hybrid DFT (HSE06) predicts that Sb on Sn's site next to Zn on Sn's site in rutile SnO2 (space group P42/mnm) (charge +1, spin 1, about C1 symmetry, nucleus: Sb with 6 O at 1.94 to 2.03 Å, part of the defect, 4.97 Å from the atom with the most spin) (remark: the isotropic part lacks core polarization) has a ¹²¹Sb principal hyperfine coupling constant of smallest magnitude of -2.78 MHz, an intermediate-magnitude principal value of the ¹²¹Sb hyperfine tensor of -3.26 MHz and an antimony-121 hyperfine interaction principal value of greatest magnitude of -3.44 MHz.